Computed values

crystal & symmetry & case & functional & near-Fermi-level density of states (DOS, window half-width ≈ 0.4 eV) [states/eV per atom] \\
\hline
Al$_7$Cu$_2$Sc$_3$ & C2/m, #12 & neutral v$_{Sc}$ (16-fold site), 36-atom supercell & HSE & 0.326 \\
SnPt3SSe7 & P3m1 & neutral Pt vacancy (site 1 of 3), 36-atom cell & r2SCAN+D3(BJ) & 0.185 \\